DFT results

| Compound | Symmetry | Case | Method | Remark | Result |
|---|---|---|---|---|---|
| TiTaO$_{4}$ | Cmmm, #65 | (100)-plane biaxial strain: -1% | DFT (PBEsol) | - | cell volume per atom 10.9 Å³ per atom |
| CuSbN2 | I-42d | - | PET-MAD-S 1.6 (machine-learned potential) | - | min. optical phonon freq. at Γ (imag. as negative) 69.08 1/cm |
| PtNi$_{3}$Ge$_{2}$Si$_{2}$ | Pm, #6 | - | DFT (PBE) | doubtful: it includes the strain energy of another functional's geometry | formation energy from the elements -0.40 eV per atom |
| ScAl2As3 | P-6m2 | - | DFT (PBE) | - | density of electronic states g(E) within roughly 0.2 eV on either side of the Fermi level 0.228 states/eV per atom |